DFT results

Task: estimate the PBE0-D3(BJ)/SMD//B3LYP-D4 result for aqueous W–N bond cleavage by HF and H3O⁺ in the WO2(OH)-NHWO2OH cluster model of an oxidized tungsten nitride surface (reactants plus 3 explicit H2O, preformed etchant complex conc. 1 M, incoming group attaches to the metal first) (remark: this method missed its lab check; the metal has fewer neighbors than in many solids, so may react far more easily than its film; the metal may hold too few waters; ωB97M-V's barriers on metals are below measured ones; forms with a further bridge, which can be much lower, were left out).
Answer: effective activation Gibbs energy at 25 °C (maximum rise above the lowest preceding minimum, reactants included) 27.2 kJ mol⁻¹ and common logarithm of the transition-state theory (TST) rate per bond per second with 1 molar pre-associated etchant at 25 °C 8.0

Q: What does B3LYP-D4/C-PCM give for the first transition state of HF-mediated Si-N bond cleavage in Si(OH)3-NHSi(OH)3 (silicon nitride cluster) with HCl present, in water (3 further explicit waters, etchant at 1 mol/L, its parts already together, associative path; at this point: Si-F forms and H transfer)?
A: The length of the Si–N bond to the leaving group is 1.878 angstrom, the magnitude of the imaginary vibrational frequency is 215 cm⁻¹, the forming Si–F bond distance is 2.345 angstrom and the entering group–reaction centre–leaving group angle is 174 deg.

Task: estimate the RPBE//rev-vdW-DF2 result for the reaction Ti(N(CH3)2)3(Cp)* → Ti(CH3NCH2)(N(CH3)2)2(Cp)* + H* on Si-terminated C54-TiSi2(111) precovered with 13.2 H per nm² (surface cell area 1.82 nm²) (remark: the surface itself rearranges; the layer rearranges into a lower form than its reference; the layer has a lower arrangement that the search missed; counts from the reactant's rearranged layer; the top may be too high, as its layer is in a higher form than the reactant's; the search may have missed a lower arrangement of the layer; may include a further rebuilding of the surface; no saddle, and the path may rise further; the reactant is unbound in this method, so this means little).
Answer: E_a along the proposed path (from the adsorbed reactant) 1.47 eV

Task: estimate the r²SCAN on r²SCAN+rVV10 geometries result for a C atom (bonded to 2 H, C and Zn; C-C 1.53 Å, C-Zn 1.92 Å) of intact adsorbed ZnEt2 on fluorinated (-111) facet of m-HfO2 (θ_F = 18.3 nm⁻²) (θ = 0.76 nm⁻²) (remark: the surface is metastable, as it has a lower form; a bond of the surface opens).
Answer: ground-state partial charge on C from Bader analysis -0.31 e, Bader charge of C with the core hole (hole charge included) -1.14 e and number of electrons gained by the adsorbate on core-hole formation from Bader analysis, which overestimates the charge transfer 0.08